Calculated properties

| compound | symmetry | case | functional | heat of solution of Cu [eV] | heat of solution of Cu at saturation [eV] | change of volume by one atom of Cu [Å³] | excess of the heat at saturation over that from the element [eV] |
|---|---|---|---|---|---|---|---|
| W4Mo | I4/mmm | dilute Cu solute | r2SCAN meta-GGA | 1.30 | 1.30 | -3.1 | 0.00 |
| orthorhombic Ta2HfC3 | Cmcm, No. 63 | Cu as a dilute alloying solute | r2SCAN meta-GGA | 2.95 | 2.95 | 0.5 | 0.00 |
| triclinic Ti9N7 | P-1, No. 2 | Cu as a dilute alloying solute | r2SCAN meta-GGA | 2.73 | 2.76 | 0.4 | 0.02 |
| monoclinic NbTaTi2HfC4N | Cm, No. 8 | Cu as a dilute alloying solute | r2SCAN meta-GGA | 2.77 | 2.77 | 1.3 | 0.00 |
| Ti2CN | R-3m | dilute Cu solute | DFT (PBEsol) | 2.87 | 2.87 | 9.6 | 0.00 |
| trigonal Ta2ZrC3 | P-3m1, No. 164 | Cu as a dilute alloying solute | r2SCAN meta-GGA | 2.62 | 2.62 | 8.9 | 0.00 |
| tetragonal VTa4Si3 | I4/mcm, No. 140 | Cu as a dilute alloying solute | DFT (PBEsol) | 0.62 | 0.74 | -0.1 | 0.12 |
| ReB2-type MnB2 | - | Cu as a dilute alloying solute | r2SCAN meta-GGA | 1.55 | 1.55 | 3.1 | 0.00 |
| W3MoC4 | P63/mmc | dilute Cu solute | r2SCAN meta-GGA | 1.20 | 1.20 | -2.1 | 0.00 |
| cubic TaHf3C4 | Pm-3m, No. 221 | Cu as a dilute alloying solute | r2SCAN meta-GGA | 2.39 | 2.39 | 9.0 | 0.00 |
| tetragonal Zr5C4N | I4/m, No. 87 | Cu as a dilute alloying solute | r2SCAN meta-GGA | 1.86 | 1.95 | 8.9 | 0.09 |
| trigonal CoFe2 | P-3m1, No. 164 | Cu as a dilute alloying solute | r2SCAN meta-GGA | 0.53 | 0.53 | 0.4 | 0.00 |